Zn3Sc2 (No. 63) by r²SCAN → shortest Zn–Zn distance 2.46 Å, minimum Sc–Zn interatomic distance 2.87 Å
V2OF5 (No. 1) by r²SCAN+U → minimum V–O interatomic distance 1.63 Å, minimum V–F interatomic distance 1.89 Å
IrV2Ta (No. 131) by r²SCAN → shortest V–V distance 2.41 Å, shortest Ta–Ta distance 2.51 Å, minimum V–Ir interatomic distance 2.71 Å
Ag3AuTe2 (Ibam) by r²SCAN+rVV10 → minimum Au–Te interatomic distance 2.62 Å, minimum Ag–Au interatomic distance 2.88 Å, minimum Ag–Te interatomic distance 2.88 Å
C14H14Cl2N2O4Zn (No. 15) by r²SCAN+rVV10 → minimum H–O interatomic distance 1.02 Å, minimum N–H interatomic distance 1.02 Å, minimum H–C interatomic distance 1.08 Å, minimum C–O interatomic distance 1.24 Å, shortest C–C distance 1.38 Å, minimum N–Zn interatomic distance 2.04 Å
C8H5CrNO3 (No. 14) by r²SCAN+rVV10 → minimum H–C interatomic distance 1.08 Å, minimum C–O interatomic distance 1.16 Å, minimum N–C interatomic distance 1.36 Å, minimum Cr–C interatomic distance 1.82 Å
Al4Pd2YCa (No. 38) by r²SCAN → minimum Pd–Al interatomic distance 2.55 Å, minimum Ca–Pd interatomic distance 2.86 Å, minimum Y–Pd interatomic distance 2.87 Å
Ag2SrBa5 (No. 71) by r²SCAN → minimum Ba–Ag interatomic distance 3.43 Å, minimum Ba–Sr interatomic distance 4.43 Å
Sc3MnSi3 (C2/m) by r²SCAN → minimum Mn–Si interatomic distance 2.37 Å, shortest Si–Si distance 2.40 Å, minimum Sc–Si interatomic distance 2.77 Å
PuSc2Ba3O9 (No. 164) by r²SCAN+U → minimum Sc–O interatomic distance 2.03 Å, minimum Pu–O interatomic distance 2.06 Å, minimum Ba–O interatomic distance 2.88 Å
V3Mn4Si (R-3m) by r²SCAN → minimum V–Mn interatomic distance 2.53 Å, minimum Mn–Si interatomic distance 2.58 Å
In2Au5Ge (No. 1) by r²SCAN → minimum Au–Ge interatomic distance 2.65 Å, minimum Au–In interatomic distance 2.77 Å, shortest Au–Au distance 2.81 Å
IrNi2Se6 (No. 12) by r²SCAN+rVV10 → minimum Ni–Se interatomic distance 2.37 Å, minimum Ir–Se interatomic distance 2.47 Å
WVP4 (No. 8) by r²SCAN → shortest P–P distance 2.21 Å, minimum V–P interatomic distance 2.42 Å, minimum W–P interatomic distance 2.48 Å
NbTlOCl4 (No. 61) by r²SCAN+rVV10 → minimum Nb–O interatomic distance 1.76 Å, minimum Nb–Cl interatomic distance 2.38 Å, minimum Tl–Cl interatomic distance 3.18 Å
Ag2CuBr6 (P21/c) by r²SCAN+rVV10 → minimum Cu–Br interatomic distance 2.40 Å, minimum Ag–Br interatomic distance 2.56 Å
CuCa2Ge2Si (No. 69) by r²SCAN → minimum Cu–Si interatomic distance 2.26 Å, minimum Cu–Ge interatomic distance 2.34 Å, minimum Ca–Ge interatomic distance 3.18 Å, minimum Ca–Si interatomic distance 3.19 Å
YbNiGa (Pnma) by r²SCAN → minimum Ni–Ga interatomic distance 2.49 Å, minimum Yb–Ni interatomic distance 2.84 Å
Ce6C2NCl3 (No. 12) by r²SCAN → minimum Ce–N interatomic distance 2.53 Å, minimum Ce–C interatomic distance 2.56 Å, minimum Ce–Cl interatomic distance 3.07 Å
SrPd4SbP2 (P4/mmm) by r²SCAN → shortest P–P distance 2.27 Å, minimum Pd–P interatomic distance 2.48 Å, minimum Pd–Sb interatomic distance 2.69 Å, minimum Sr–Pd interatomic distance 3.19 Å
Al4PbBaO8 (No. 44) by r²SCAN → minimum Al–O interatomic distance 1.75 Å, minimum Pb–O interatomic distance 2.52 Å, minimum Ba–O interatomic distance 2.81 Å
CdLiF4 (No. 2) by r²SCAN → minimum Li–F interatomic distance 1.86 Å, shortest F–F distance 1.99 Å, minimum Cd–F interatomic distance 2.21 Å
Li2MnWO6 (R3) by r²SCAN+U → minimum Mn–O interatomic distance 1.85 Å, minimum W–O interatomic distance 1.87 Å, minimum Li–O interatomic distance 1.98 Å
Sn2InMgSr (No. 119) by r²SCAN → minimum In–Sn interatomic distance 2.97 Å, minimum Mg–Sn interatomic distance 2.97 Å, minimum Sr–Sn interatomic distance 3.60 Å
Mn2NbHf (No. 139) by r²SCAN → minimum Hf–Mn interatomic distance 2.86 Å, minimum Nb–Mn interatomic distance 2.86 Å
Au5Rh2La5 (No. 12) by r²SCAN → minimum Rh–Au interatomic distance 2.74 Å, minimum La–Rh interatomic distance 2.86 Å, minimum La–Au interatomic distance 3.05 Å, shortest Au–Au distance 3.15 Å
CuBiGe2S6 (No. 15) by r²SCAN → minimum Ge–S interatomic distance 2.22 Å, minimum Cu–S interatomic distance 2.24 Å, minimum Bi–S interatomic distance 2.78 Å
Zn3Cu2Ba (No. 63) by r²SCAN → minimum Cu–Zn interatomic distance 2.51 Å, minimum Ba–Zn interatomic distance 3.30 Å
Dy2Ir3Ge5 (Ibam) by r²SCAN → minimum Ir–Ge interatomic distance 2.37 Å, minimum Dy–Ge interatomic distance 2.95 Å
ZnInGaSn (F-43m) by r²SCAN → minimum In–Ga interatomic distance 3.05 Å, minimum Zn–In interatomic distance 3.05 Å, minimum Zn–Sn interatomic distance 3.05 Å
NpAg3Rb4Br12 (No. 229) by r²SCAN+U → minimum Np–Br interatomic distance 2.73 Å, minimum Ag–Br interatomic distance 2.77 Å, minimum Rb–Br interatomic distance 3.92 Å
PdAsF6Cl (No. 1) by r²SCAN+rVV10 → minimum As–F interatomic distance 1.70 Å, minimum Pd–F interatomic distance 2.07 Å, minimum Pd–Cl interatomic distance 2.31 Å